crystal	symmetry	case	theory	computed bandgap energy [eV]
Y3Sc7 (010)	C2/m	9.4 Å thick film	DFT-HSE06	0.00
Co3Ga2Ge2	Immm	(100) surface, 7.8 Å film	DFT-PBEsol	0.00
Pt6S7O	R32	-	r2SCAN-L	0.00
Ti2NbPd8 (100)	C2/m	13.2 Å thick film	DFT-HSE06	0.00